First-principles data

At the r2SCAN level, CoSn-type iron monostannide shows a net moment of 1.20 μB per atom.
According to DD-r2SCANH with spin-orbit coupling, Rb2LiSeI (space group P4/nmm) has an excess of the least direct gap over the band gap by DD-r2SCANH of 0.00 eV.
At the r2SCAN with spin-orbit coupling level, Li2Hg2S3 (space group I-4m2) shows a spin splitting at the valence edge in r2SCAN of 6 meV, a Rashba coefficient of the valence edge in r2SCAN of 0.26 eV Å, a spin splitting at the conduction edge in r2SCAN of 1 meV, a Rashba coefficient of the conduction edge in r2SCAN of 0.14 eV Å and a share of the conduction edge's spins on one axis in r2SCAN of 50 %.
At the r2SCAN level, SrCu2O2 (space group Fmmm) shows a volume of 13.4 Å³ per atom.
At the r2SCAN level, Tb3AuSnS7 (space group P63) shows a largest coupling of a longitudinal thickness vibration of 12.3 %, a largest longitudinal piezoelectric strain coefficient of 31.7 pC/N, a largest longitudinal piezoelectric stress coefficient of 1.15 C/m², a largest transverse coefficient e31,f of a clamped film of 0.91 C/m², a largest longitudinal piezoelectric voltage coefficient of 180.8 mV m/N and a largest harvesting figure e31,f²/ε of 5.3 GPa.
According to PBEsol, TlPaO4 (space group R-3m) has an energy of formation of -2.40 eV per atom.
At the r2SCAN+rVV10 level, LiSrBr3 (space group Cmcm) shows an energy of formation of -2.15 eV per atom.
According to r2SCAN with independent particles and G0W0's gap, at long wavelengths, ScSBr (space group Pmmn) (gap: G0W0, wavelength: 589, thickness: 500) has a long-wave refractive index by independent particles of 2.12 and a long-wave birefringence by independent particles of 0.126.